formula & space group & functional & result \\
\hline
Pd5PtSn4 & Immm & DFT-r2SCAN & mean Bader charge on palladium atoms -0.39 e; mean Bader charge on platinum atoms -1.06 e; mean Bader charge on tin atoms 0.76 e \\
Cs$_2$LiCuH$_4$ & Fddd & DFT-r2SCAN & mean Bader charge on cesium atoms 0.76 e; mean Bader charge on lithium atoms 0.86 e; mean Bader charge on copper atoms 0.09 e; mean Bader charge on hydrogen atoms -0.62 e \\
Fe$_2$RhPt$_6$ & C2/m & DFT-r2SCAN & mean Bader charge on iron atoms 0.97 e; mean Bader charge on rhodium atoms 0.03 e; mean Bader charge on platinum atoms -0.33 e \\
CsEuMgTe₃ & Cmcm & r2SCAN+rVV10 & mean Bader charge on cesium atoms 0.79 e; mean Bader charge on europium atoms 1.54 e; mean Bader charge on magnesium atoms 1.59 e; mean Bader charge on tellurium atoms -1.31 e \\
AcCuPuO$_6$ & C2 & r2SCAN+U & mean Bader charge on copper atoms 1.23 e; mean Bader charge on actinium atoms 2.41 e; mean Bader charge on plutonium atoms 2.74 e; mean Bader charge on oxygen atoms -1.06 e \\
C$_{12}$H$_{18}$ClIrO & P$\bar{1}$ & r2SCAN+rVV10 & mean Bader charge on iridium atoms 0.79 e; mean Bader charge on hydrogen atoms 0.04 e; mean Bader charge on carbon atoms 0.02 e; mean Bader charge on oxygen atoms -1.22 e; mean Bader charge on chlorine atoms -0.56 e \\
In$_3$HfF$_7$ & Cm & DFT-r2SCAN & mean Bader charge on indium atoms 0.91 e; mean Bader charge on hafnium atoms 2.89 e; mean Bader charge on fluorine atoms -0.80 e \\
LaNiIr & C2/m & DFT-r2SCAN & mean Bader charge on lanthanum atoms 1.38 e; mean Bader charge on nickel atoms -0.35 e; mean Bader charge on iridium atoms -1.02 e \\
La$_5$AsTe$_5$ & C2/m & r2SCAN+rVV10 & mean Bader charge on lanthanum atoms 1.63 e; mean Bader charge on arsenic atoms -1.82 e; mean Bader charge on tellurium atoms -1.27 e \\
RbBiClF3 & C2/m & DFT-r2SCAN & mean Bader charge on rubidium atoms 0.92 e; mean Bader charge on bismuth atoms 2.13 e; mean Bader charge on chlorine atoms -0.74 e; mean Bader charge on fluorine atoms -0.77 e \\
TiNb$_3$O$_6$ & R$\bar{3}$ & r2SCAN+U & mean Bader charge on titanium atoms 2.35 e; mean Bader charge on niobium atoms 1.74 e; mean Bader charge on oxygen atoms -1.26 e \\
Rb$_2$KNpO$_5$ & Immm & DFT-r2SCAN & mean Bader charge on rubidium atoms 0.85 e; mean Bader charge on potassium atoms 0.88 e; mean Bader charge on neptunium atoms 2.89 e; mean Bader charge on oxygen atoms -1.10 e \\